formula, case, theory, remark, result
CHCHO(a) → C2H2(a) + O(a) on the Ir(111) facet, -, rev-vdW-DF2, not checked against measurements, reaction energy at infinite separation of the adsorbed species -0.07 eV
the reaction cyclo[C(C(C)(CH3))CHCHC(CH2)CHCH]* + O* → cyclo[C(C(C)(CH3))CHCC(CH2)CHCH]* + OH* on Ru(0001), -, RPBE//rev-vdW-DF2, not checked against measurements, reaction energy at infinite separation of the adsorbed species 1.09 eV
amorphous SiO2 with 4.1 OH per nm², "reaction O-[C3H9Si]* + MoCl5 → O-MoCl4* + [C3H9Si]Cl at a full inhibitor layer of (dimethylamino)trimethylsilane (bound by SiMe3(NMe2) + H* → SiC3H9* + C2H7N; 2.8 per nm²), less one molecule per cell,, 1.45 nm² cell", r²SCAN+rVV10, not checked against measurements; one patch of a glass that a learned potential made; the slab has a lower form, ΔE_r for forming the adsorbed products from the non-interacting reactants -0.32 eV; reaction energy from the separated reactants to the separated products -0.05 eV
"NiSi(010) surface step CH2CHCCH(ad) → CHCHCCH(ad) + H(ad) (Ni/Si-terminated, cell edges b < a < c)", -, r²SCAN+rVV10//rev-vdW-DF2, not checked against measurements, reaction energy at infinite separation of the adsorbed species -0.01 eV
reaction cyclo[CH(Si)CHCHCHCH]* → (Cp)* + Si* on Ni-terminated δ-Ni2Si(100) (axes b < a < c), -, rev-vdW-DF2, not checked against measurements; the surface itself rearranges, reaction energy at infinite separation of the adsorbed species 0.32 eV
reaction Mo(CH3)Cp2Cl* + H* → MoCp2Cl* + CH4* on Mo(110), -, r²SCAN+rVV10//rev-vdW-DF2, this method puts whole depositions too far uphill, reaction energy at infinite separation of the adsorbed species 0.57 eV
CpTiCl3* + AlCl3* → CpTiCl2* + AlCl4* on the Al-terminated Al3Ti(110) surface, -, r²SCAN+rVV10//rev-vdW-DF2, this method puts whole depositions too far uphill; may include the slab's own magnetism, reaction energy at infinite separation of the adsorbed species -0.51 eV
otherwise clean Si(001)-(2×1) surface, "reaction GeH3* → GeH2* + H* (decomposition of an adsorbed fragment; the group's H moves to a surface Si atom that is bonded to its site, and its Ge atom bonds to a surface Si atom that is bonded to its site) at neighbouring atoms of two dimers in one row (Si-GeH3 and Si-H), surface supercell of 2.36 nm²", r²SCAN+rVV10, not checked against measurements, ΔE to the best-site product found -1.02 eV